PBEsol run on orthorhombic Al4PAs3 (Amm2) finished: density = 3.388 g/cm³, mean distance to the nearest neighbour = 2.417 Å, lattice constant a = 3.982 Å, lattice constant b = 7.960 Å, lattice constant c = 11.25 Å, mean distance from Al to its 4 nearest neighbours = 2.437 Å
HSE06@PBE run on monoclinic Sn2GeSiO8 (P2), neutral tin-on-germanium antisite defect, 48-atom supercell finished: calculated widest gap near the Fermi level = 4.122 eV, calculated gap between filled and empty levels = 4.122 eV
PBE run on AlN, Si substituting for Al in a sheet, 1 in 16 (remark: doubtful: the k-mesh, or the interpolation on it, may be too coarse) finished: net spin moment of the cell = 0.473 μB, largest spin moment on one atom = 0.007 μB
MACE-MPA-0 (machine-learned potential) run on (1 0 0) tetragonal VTiO4 surface (I-4m2), film thickness 7.5 Å finished: surface energy = 0.55 J/m²